{"formula": "V_O near the SiO2/GaN(1-100) interface", "case": "at a depth of 3.9 Å in amorphous SiO2 from interface 1, 2-fold coordinated by Si", "xc": "DFT-HSE06", "remark": "one site in one model; this method missed its lab check; includes rebonding", "mass-weighted displacement ΔQ between the charge states (+2/0) [amu^½ Å]": 12.8}
{"formula": "C", "sg": "Fd-3m", "case": "Sn on C's site next to a vacancy of C, charge 0, spin 1, about D3d symmetry, nucleus: Sn with 6 C at 2.09 Å, part of the defect, 2.09 Å from the atom with the most spin", "xc": "r2SCAN on HSE06 geometries", "remark": "the isotropic part lacks core polarization", "isotropic ¹¹⁹Sn hyperfine coupling a [MHz]": 1116, "axial ¹¹⁹Sn hyperfine coupling b (A∥ = a + 2b) [MHz]": -13.2}
{"formula": "GaN", "sg": "P63mc", "case": "Ga-site Mn at the (0001) ESF, in the q = -1 charge state", "xc": "DFT-r2SCAN", "Bader charge of Mn (on the site nearest the fault plane) [e]": 1.30, "distance from Mn to its nearest atom (on the site nearest the fault plane) [Å]": 2.055, "Bader charge of Mn (far from the fault) [e]": 1.31, "distance from Mn to its nearest atom (far from the fault) [Å]": 2.064}
{"formula": "amorphous-phase TiSi2O6", "case": "one NO molecule", "xc": "r2SCAN on r2SCAN+rVV10 geometries", "remark": "not checked against measurements; a learned potential made the glass; the search can miss sites where the gas takes an electron or reacts; in some cells the top is approximate, as no saddle converged", "barrier to permeation (highest point of the easiest path through the glass, relative to the free gas, median over 5 cells) [eV]": 0.95}
{"formula": "amorphous HfO2 with 6.7 OH per nm²", "case": "C atom (in a molecule with no bond to the surface; bonded to O and Mo; one of 6 alike) of intact adsorbed Mo(CO)6, coverage 0.84 per nm²", "xc": "r2SCAN on r2SCAN+rVV10 geometries", "remark": "one small patch, and a learned potential made the glass", "Bader charge of C (ground state) [e]": 0.91, "range of the initial-state C 1s shifts over the like atoms (highest less lowest) [eV]": 0.21}
{"formula": "parallel bilayer GaSe-type AlTe, AbbA BccB to AbbA CaaC sliding pathway", "case": "site order: bottom to top, uppercase = anion", "xc": "DFT (LDA)", "remark": "not checked against measurements", "2D elastic constant C11 of one layer [N/m]": 62.0, "2D elastic constant C12 of one layer [N/m]": 15.0}
{"formula": "an interstitial O2 molecule in amorphous Ga-Zn oxide (Ga:Zn = 2:1)", "case": "at a site beside a void where it rests at charge 0 as a triplet O2 molecule, with O bonded to no metal, and O bonded to no metal", "xc": "DFT-HSE06", "remark": "a learned potential made the glass; not checked against measurements, and a related check on crystals missed; one site in one model", "effective correlation energy U [eV]": -0.51}
{"formula": "2H-MoSe2 (P63/mmc) with V on 4.17% of the Mo sites (6.7×10²⁰ cm⁻³)", "case": "bulk layered crystal, periodic array of neutral dopants, at the undoped r2SCAN+rVV10 lattice, no spin-orbit coupling", "xc": "r2SCAN on r2SCAN+rVV10 geometries", "remark": "the same calculation in HSE06 missed its lab check", "calculated change in the band gap on doping (between the host-like band edges) [eV]": -0.038}